First-principles data

compound	symmetry	system	method	result
CsVWO6	Imma	-	DFT (r2SCAN)	calculated smallest direct gap 2.16 eV
lithium stannate	C2/c, #15	-	DFT (r2SCAN)	volume 9.7 Å3/atom
Mo3Te6Br	P-62m, #189	-	r2SCAN+rVV10	total magnetic moment per atom 0.00 Bohr magnetons per atom
Na2NiAlO4	P-1, #2	double counting: following, kelvin: 600	PBEsol+DMFT at 600 K, paramagnetic	DMFT band gap in the paramagnetic phase 0.3 eV; largest long-lived local moment along one axis in paramagnetic DMFT 1.0 μ_B
TiVN2	I4_1/amd, #141	without spin polarization	DFT (r2SCAN)	compression modulus 331 GPa
NaScTeSe	P3m1, #156	-	r2SCAN+rVV10	volume 25.6 Å3/atom
TlMn3CrO8	R-3m, #166	-	DFT (r2SCAN)	heat of formation -1.96 eV per atom
Cs2Tl2Al3F13	P4/mmm	-	DFT (r2SCAN)	volume 15.3 Å3/atom
sodium thioantimonate	I-43m, #217	-	DFT-PBE	heat of formation -0.77 eV per atom
cobalt(II) hydroxide	Cmc2_1, #36	-	r2SCAN+rVV10	total magnetic moment per atom 0.00 Bohr magnetons per atom
Li4WO5	P-1, #2	-	r2SCANh	total magnetic moment per atom 0.00 Bohr magnetons per atom
LaAl	Cmcm	-	DFT (r2SCAN)	volume 26.6 Å3/atom